First-principles data

PET-OMat-S (machine-learned potential) run on Ni2SnSb (Amm2) finished: atomic volume = 16.8 A^3/atom
MACE-MPA-0+D3(BJ) (machine-learned potential) run on CdBr2, sheet, +2% uniaxial strain in its plane, at right angles to a shortest lattice vector finished: lowest zone-center optical phonon frequency (negative if imaginary) = 62.67 cm-1
DFT-r2SCAN run on RuNi4Al5 (P4/mmm) finished: length of lattice vector a = 2.927 angstrom, c-axis lattice parameter = 14.10 angstrom, crystal density = 6.469 g cm⁻³, mean nearest-neighbour distance = 2.499 angstrom, d_min(Ni–first shell) = 2.485 angstrom, first-shell Ni bond distance (max.) = 2.927 angstrom
DFT-HSE06 run on Pb2MgZnTe4 (#6) finished: crystal density = 5.510 g cm⁻³, mean nearest-neighbour distance = 2.794 angstrom, length of lattice vector a = 7.067 angstrom, b-axis length = 4.497 angstrom, c-axis lattice parameter = 9.621 angstrom, interaxial angle β in the conventional cell = 90.17 deg
EAM (force field) run on Ta5W3 (#155) finished: atomic volume = 17.4 A^3/atom
DFT-PBEsol run on NiCoSn4 (#97) finished: atomic volume = 18.0 A^3/atom
BEEF-vdW run on Fe4InGaN2 (#187) finished: average DOS within approximately ±0.2 eV of the Fermi level = 0.500 states/eV per atom, spin polarization near EF = -17.81 %, largest on-site spin moment = 1.048 μB
rVV10 run on 2H-molybdenum(IV) telluride (#194), +1.5% biaxial strain in the (11-20) plane, other dimensions held (remark: doubtful) finished: CBM effective mass = 0.58 mₑ
SCAN run on Li2CaNb2O7 (I4/mmm) finished: CBM effective mass = 0.44 mₑ
DFT-PBEsol run on wurtz-kesterite Ag2ZnSiS4, at 1.5 GPa finished: atomic volume = 19.8 A^3/atom
DFT-PBEsol run on vanadium diboride (VB2) (#166) finished: average DOS within approximately ±0.2 eV of the Fermi level = 0.191 states/eV per atom
MACE-MPA-0 (machine-learned potential) run on Ag2HgSiS4 (Pmn21) finished: arithmetic mean of the Voigt and Reuss shear moduli = 14.24 GPa, VRH Young's modulus = 39.01 GPa, νH = 0.370, polycrystalline P-wave velocity = 3.666 km s⁻¹, S-wave velocity of the polycrystalline material = 1.666 km s⁻¹, ΘD (elastic) = 196.2 K
DFT-PBEsol run on Cr3AgSe8 (#12) finished: atomic volume = 22.4 A^3/atom
DFT-HSE06 run on Ti2N2S (Cmc21), -1% uniaxial strain along [001] finished: computed bandgap = 2.19 eV
DFT-PBEsol run on Nb2GaC MAX phase (P63/mmc), -0.5% uniaxial strain along [0001] finished: computed bandgap = 0.00 eV
DFT-PBEsol run on cupric selenite (CuSeO3) (#11) finished: crystal density = 5.638 g cm⁻³, mean nearest-neighbour distance = 1.874 angstrom, length of lattice vector a = 5.063 angstrom, b-axis length = 7.360 angstrom, c-axis lattice parameter = 6.100 angstrom, interaxial angle β in the conventional cell = 99.12 deg
PBEsol+D3 run on As4Se2S3 (C2/c) (remark: doubtful) finished: hole effective mass (harmonic mean over directions) = 0.629 mₑ
PET-MAD-S 1.6 (machine-learned potential) run on CsHgAlF6 (#149) finished: atomic volume = 19.1 A^3/atom
WC run on MgCd3ZnS3Se2 (#1), P1 order with 47% unlike pairs (remark: doubtful: it includes the strain energy of another functional's geometry) finished: formation energy = -0.78 eV per atom
PET-OMat-S (machine-learned potential) run on Y2Mn3CoSi4 (#115) finished: atomic volume = 15.4 A^3/atom
DFT-r2SCAN run on Ga4B2As5Sb (P3m1) finished: single-crystal elastic constant C44 = 45.06 GPa, νH = 0.234, Vickers hardness predicted by an empirical model = 7.660 GPa, polycrystalline P-wave velocity = 5.234 km s⁻¹, S-wave velocity of the polycrystalline material = 3.083 km s⁻¹, ΘD (elastic) = 370.7 K
DFT-r2SCAN run on CaNi3Si2 (#191), +2% biaxial strain in the (10-10) plane finished: c-axis lattice parameter = 3.642 angstrom, crystal density = 5.332 g cm⁻³, mean nearest-neighbour distance = 2.448 angstrom, d_min(Ni–first shell) = 2.328 angstrom, first-shell Ni bond distance (max.) = 2.641 angstrom, out-of-plane strain normal to (10-10) = -1.670 %
PBE0 run on Pb2Ti4O9F2 (#12), -2% biaxial strain in the (010) plane finished: computed direct gap Eg,dir = 4.751 eV
DFT (LDA) run on ScMn6Al2Ge4 (#187), no spin (remark: doubtful: it includes the strain energy of another functional's geometry) finished: energy difference ΔE with respect to the ferromagnetically initialised state = 8.57 meV per Mn atom
BEEF-vdW run on PbHg6Te7 (#160) (remark: doubtful: it includes the strain energy of another functional's geometry) finished: formation energy = -0.04 eV per atom
mBEEF run on LuIn2 (#191) finished: atomic volume = 23.8 A^3/atom
DFT-r2SCAN run on CdHgZn2S4 (#121) finished: length of lattice vector a = 5.601 angstrom, c-axis lattice parameter = 11.47 angstrom, crystal density = 5.279 g cm⁻³, mean nearest-neighbour distance = 2.401 angstrom
PET-OMat-S (machine-learned potential) run on WV3O8 (Immm) finished: arithmetic mean of the Voigt and Reuss shear moduli = 84.29 GPa, VRH Young's modulus = 221.5 GPa, νH = 0.314, polycrystalline P-wave velocity = 7.299 km s⁻¹, S-wave velocity of the polycrystalline material = 3.803 km s⁻¹, ΘD (elastic) = 569.1 K
MACE-MPA-0 (machine-learned potential) run on MgMo5S8 (#216) finished: arithmetic mean of the Voigt and Reuss shear moduli = 22.75 GPa, VRH Young's modulus = 64.56 GPa, single-crystal elastic constant C11 = 153.6 GPa, single-crystal elastic constant C12 = 121.6 GPa, single-crystal elastic constant C44 = 28.82 GPa, νH = 0.419
PET-MAD-S 1.6 (machine-learned potential) run on Au2AsSe (#166) finished: formation energy = 0.12 eV per atom
SevenNet-0 (machine-learned potential) run on Cu3Mg (#221), on the lattice of Cu3Ag finished: arithmetic mean of the Voigt and Reuss shear moduli = 29.28 GPa, VRH Young's modulus = 79.48 GPa, single-crystal elastic constant C11 = 111.9 GPa, single-crystal elastic constant C12 = 83.42 GPa, single-crystal elastic constant C44 = 47.22 GPa, νH = 0.357
PET-MAD-S 1.6 (machine-learned potential) run on Y2Au2ZnHg2 (#2), P-1 order with 25% unlike pairs finished: atomic volume = 21.7 A^3/atom